compound & case & method & remark & standard deviation over atoms of the initial-state Ga 1s shift [eV] & lowest initial-state Ga 1s binding-energy shift (relative to their mean) [eV] & highest initial-state Ga 1s binding-energy shift (relative to their mean) [eV] \\
\hline
a-InGaZnO4 (cooling rate 3 K/ps) & 24 Ga atoms, pristine structure from quench run 4 & r²SCAN & not checked against measurements; a learned potential made the glass & 0.23 & -0.66 & 0.41 \\